Calculated properties

DFT (r2SCAN) run on NbCoRhPt [Pmmm] finished: minimum cobalt–platinum bond distance d_min = 2.69 Å, minimum niobium–rhodium bond distance d_min = 2.69 Å
DFT (r2SCAN) run on Cu3P [P63cm] finished: minimum copper–phosphorus bond distance d_min = 2.34 Å
DFT (r2SCAN) run on Hf₂ZrNi₂Pd₂P₄ [Pm, #6] finished: minimum nickel–phosphorus bond distance d_min = 2.27 Å, minimum palladium–phosphorus bond distance d_min = 2.40 Å, minimum hafnium–phosphorus bond distance d_min = 2.51 Å, minimum zirconium–phosphorus bond distance d_min = 2.65 Å
DFT (r2SCAN) run on Ti₂Ni₃ [Cmcm, #63] finished: minimum titanium–nickel bond distance d_min = 2.42 Å